DFT results

Q: What does r2SCAN+rVV10 give for Sr2Mn3As2O2 [#139]?
A: The magnetic moment per atom is 0.00 μ_B/atom.

Task: estimate the PBE result for V2CrSi [#131].
Answer: magnetic moment per atom 0.00 μ_B/atom

Task: estimate the r2SCAN+U+rVV10 result for manganic phosphate (MnPO4) [#15] (remark: the magnetic order is undecided).
Answer: magnetic moment per atom 0.67 μ_B/atom

Q: What does r2SCAN give for Cs2Zn3N2S [P1]?
A: The magnetic moment per atom is 0.00 μ_B/atom.

Task: estimate the PBE result for Zr3FeOs5 [#166].
Answer: magnetic moment per atom 0.00 μ_B/atom

Task: estimate the r2SCAN result for BaAg4Ga4 [#97].
Answer: magnetic moment per atom 0.00 μ_B/atom

Q: What does r2SCAN give for Li3Ni2FeO6 [#12] (remark: the magnetic order is undecided)?
A: The magnetic moment per atom is 0.00 μ_B/atom.

Q: What does r2SCAN give for CePd4Al4 [P4/nmm]?
A: The magnetic moment per atom is 0.00 μ_B/atom.

Task: estimate the r2SCAN+U result for CrWO3F [#5].
Answer: magnetic moment per atom 0.00 μ_B/atom

Q: What does r2SCAN+rVV10 give for NH4WCl4 [#5]?
A: The magnetic moment per atom is 0.20 μ_B/atom.

Q: What does r2SCAN+rVV10 give for ReF4 [P2/c]?
A: The magnetic moment per atom is 0.00 μ_B/atom.

Q: What does r2SCAN+rVV10 give for LiRuO3 [#161]?
A: The magnetic moment per atom is 0.00 μ_B/atom.